According to harmonic transition-state theory on rev-vdW-DF2, SiH2N(CH3)2* → N(CH3)2* + SiH2* on Si-terminated NbSi2(10-12) (remark: this method missed its lab check on barriers; the barrier may be too low, as DFT didn't follow the whole path) has a log10(k1/s⁻¹), forward step, T = 200 °C of 9.2, a log10(k1/s⁻¹), forward step, T = 300 °C of 9.9, a log10(k1/s⁻¹), forward step, T = 400 °C of 10.3 and a lg(k_rev/s⁻¹) at 300 °C, site-normalised, unit coverages of 7.8.
At the harmonic transition-state theory on optB88-vdW//rev-vdW-DF2 level, RhH(PF3)4(ads) → RhH(PF3)3(ads) + PF3(ads) on RhSi(011) with Si termination, MnP structure type, axes b < a < c (remark: the same calculation in rev-vdW-DF2 missed its lab check on barriers) shows a log10(k1/s⁻¹), forward step, T = 200 °C of 6.9, a log10(k1/s⁻¹), forward step, T = 300 °C of 7.9, a log10(k1/s⁻¹), forward step, T = 400 °C of 8.5, a lg(k_rev/s⁻¹) at 300 °C, site-normalised, unit coverages of -10.5 and a base-10 logarithm of the reactive sticking coefficient at 300 °C of -2.4.
At the harmonic transition-state theory on optB88-vdW//rev-vdW-DF2 level, CH3Cl(a) → CH3(a) + Cl(a) on the Ru(0001) facet (remark: the same calculation in rev-vdW-DF2 missed its lab check on barriers) shows a log10(k1/s⁻¹), forward step, T = 200 °C of 6.3, a log10(k1/s⁻¹), forward step, T = 300 °C of 7.4, a log10(k1/s⁻¹), forward step, T = 400 °C of 8.2, a lg(k_rev/s⁻¹) at 300 °C, site-normalised, unit coverages of -7.9 and a base-10 logarithm of the reactive sticking coefficient at 300 °C of -2.2.
According to harmonic transition-state theory on r²SCAN+rVV10//rev-vdW-DF2, the elementary step *BCl → *B + *Cl on Cu(111) (remark: the same calculation in rev-vdW-DF2 missed its lab check on barriers) has a log10(k1/s⁻¹), forward step, T = 200 °C of -2.8, a log10(k1/s⁻¹), forward step, T = 300 °C of -0.1, a log10(k1/s⁻¹), forward step, T = 400 °C of 1.8 and a lg(k_rev/s⁻¹) at 300 °C, site-normalised, unit coverages of 6.8.
At the harmonic transition-state theory on rev-vdW-DF2 level, the reaction SiN(C(CH3)(NCH(CH3)2))(CH(CH3)2)* → iPr-amd* + Si* on Co/Si-terminated CoSi(100) (iPr-amd: N,N'-diisopropylacetamidinate) (remark: this method missed its lab check on barriers; no saddle, as the path falls straight to the products) shows a log10(k1/s⁻¹), forward step, T = 200 °C of 11.2, a log10(k1/s⁻¹), forward step, T = 300 °C of 11.3, a log10(k1/s⁻¹), forward step, T = 400 °C of 11.4 and a lg(k_rev/s⁻¹) at 300 °C, site-normalised, unit coverages of 7.0.
According to harmonic transition-state theory on RPBE//rev-vdW-DF2, the reaction HBr* → Br* + H* on N-terminated ε-TaN(10-11) (remark: the saddle is mainly another motion than the bond's breaking) has a log10(k1/s⁻¹), forward step, T = 200 °C of 12.4, a log10(k1/s⁻¹), forward step, T = 300 °C of 12.5, a log10(k1/s⁻¹), forward step, T = 400 °C of 12.6, a lg(k_rev/s⁻¹) at 300 °C, site-normalised, unit coverages of -9.9 and a base-10 logarithm of the reactive sticking coefficient at 300 °C of -0.3.
According to harmonic transition-state theory on RPBE//rev-vdW-DF2, *MoCl5 → *MoCl4 + *Cl on CH3*-precovered Mo(110), 3.6 CH3* nm⁻² (1.12 nm² cell) (remark: a bond is so stretched that an adsorbate may be little more than its pieces; an adsorbed state may be short-lived; it may split as it lands; the saddle has no imaginary mode on a rigid slab; the layer rearranges into a higher form than its reference, and a lower one may exist; may be too fast, as any rise to the separated fragments isn't counted) has a log10(k1/s⁻¹), forward step, T = 200 °C of 9.1, a log10(k1/s⁻¹), forward step, T = 300 °C of 9.7 and a log10(k1/s⁻¹), forward step, T = 400 °C of 10.1.
According to harmonic transition-state theory on r²SCAN+rVV10//rev-vdW-DF2, the surface dissociation step CCCC(ad) → 2 C2(ad) on RhAl(110), Al/Rh termination (remark: the same calculation in rev-vdW-DF2 missed its lab check on barriers) has a log10(k1/s⁻¹), forward step, T = 200 °C of -0.6, a log10(k1/s⁻¹), forward step, T = 300 °C of 1.7, a log10(k1/s⁻¹), forward step, T = 400 °C of 3.4 and a lg(k_rev/s⁻¹) at 300 °C, site-normalised, unit coverages of -3.8.
At the harmonic transition-state theory on r²SCAN+rVV10//rev-vdW-DF2 level, the reaction cyclo[CH(SiI2)CHCHCHCH]* → (Cp)* + SiI2* on Si-terminated C49-TiSi2(021) (axes a < c < b) (remark: the same calculation in rev-vdW-DF2 missed its lab check on barriers) shows a log10(k1/s⁻¹), forward step, T = 200 °C of -0.1, a log10(k1/s⁻¹), forward step, T = 300 °C of 2.6 and a log10(k1/s⁻¹), forward step, T = 400 °C of 4.6.
At the harmonic transition-state theory on r²SCAN+rVV10//rev-vdW-DF2 level, the WOF4* + SiCl3* → WOF3* + SiCl3F* step on the (112) surface of tetragonal WSi2 with Si termination (remark: the same calculation in rev-vdW-DF2 missed its lab check on barriers; further bonds break past the saddle) shows a log10 of the site-normalized forward rate constant in s⁻¹ at unit coverages, 200 °C of 3.9, a log10 of the site-normalized forward rate constant in s⁻¹ at unit coverages, 300 °C of 5.3, a log10 of the site-normalized forward rate constant in s⁻¹ at unit coverages, 400 °C of 6.3 and a lg(k_rev/s⁻¹) at 300 °C, site-normalised, unit coverages of -6.1.
According to harmonic transition-state theory on r²SCAN+rVV10//rev-vdW-DF2, MoO2(NH)* decomposition to MoO(NH)* + O* over Mo/N-terminated β-Mo2N(001) (remark: the same calculation in rev-vdW-DF2 missed its lab check on barriers; the saddle has no imaginary mode on a rigid slab) has a log10(k1/s⁻¹), forward step, T = 200 °C of 3.1, a log10(k1/s⁻¹), forward step, T = 300 °C of 4.8, a log10(k1/s⁻¹), forward step, T = 400 °C of 6.1 and a lg(k_rev/s⁻¹) at 300 °C, site-normalised, unit coverages of 6.6.
According to harmonic transition-state theory on optB88-vdW//rev-vdW-DF2, the reaction SiCl3CH3* → CH3* + SiCl3* on Ni/Si-terminated NiSi(111) (remark: the same calculation in rev-vdW-DF2 missed its lab check on barriers; only an estimate, as no saddle converged) has a log10(k1/s⁻¹), forward step, T = 200 °C of -0.7, a log10(k1/s⁻¹), forward step, T = 300 °C of 1.4, a log10(k1/s⁻¹), forward step, T = 400 °C of 2.8, a lg(k_rev/s⁻¹) at 300 °C, site-normalised, unit coverages of -8.6 and a base-10 logarithm of the reactive sticking coefficient at 300 °C of -10.2.